With vdW-DF, we obtain for LiAl2 in Fm-3m a formation energy of 0.11 eV per atom.
With HSE12, we obtain for CdGa2Te2Se2 in C2 a calculated smallest direct gap of 2.158 eV.